formula	system	method	remark	ν̃_harm [cm^-1]
α-cristobalite SiO2(101) with a single-silanol density of 4.9 nm⁻²	band of the Hf-O stretch of OH bonded to Hf (mixed with the bend of OH bonded to Hf; the 2nd highest in wavenumber of 3 such; one mode per cell) at the reacting site before the step Hf-O-H* + InMe3 → Hf-O-InMe2* + CH4 (earlier: HfCl4 binds at O-H and loses Cl as HCl, then H2O replaces the grafted group's Cl with OH, releasing HCl (three times)), 1.6 nm² per periodic cell	rev-vdW-DF2	such values missed their lab check in r2SCAN+rVV10; less sure, as it couples to atoms that were held	609